Simulation summary

With PBEsol, we obtain for a neutral In-on-Hf antisite defect (14-fold site) in hexagonal Hf$_{6}$In$_{2}$Pt (P$\bar{6}$2m, no. 189) (relative to the pure elements, supercell of 27 atoms) a formation energy of 0.18 eV.